First-principles data

Cs₃Ba₂PuO₆ (C2/m)
functional: r2SCAN+U
energy of formation: -2.50 eV/atom